{"formula": "La4N2S2Se", "sg": "C2/m", "xc": "GGA-PBEsol", "calculated bandgap [eV]": 1.22}